Computed values

α-BW | PBEsol + Boltzmann transport (remark: the same calculation in r2SCAN missed its lab check) | phonon-limited resistivity at 373 K (along a): 18.2 μΩ cm | phonon-limited resistivity at 373 K (along c): 24.9 μΩ cm | phonon-limited resistivity at 373 K (averaged over directions): 20.0 μΩ cm
Cu2Lu (Imma) | RPBE + Boltzmann transport (remark: the same calculation in r2SCAN missed its lab check) | phonon-limited resistivity at 373 K (along a): 14.8 μΩ cm | phonon-limited resistivity at 373 K (along b): 25.4 μΩ cm | phonon-limited resistivity at 373 K (along c): 29.2 μΩ cm | phonon-limited resistivity at 373 K (averaged over directions): 21.3 μΩ cm